1. monoclinic Cd2SeTe3Zn2 (C2): r²SCAN+rVV10 net moment 0.00 μB per atom
2. tetragonal H4PbPd8 (I4/mmm): DFT-r2SCAN net moment 0.00 μB per atom
3. tetragonal S4SeZn5 (I-4m2): r²SCANh net moment 0.00 μB per atom
4. triclinic AgAs2S6V (P1): r²SCAN+rVV10 net moment 0.20 μB per atom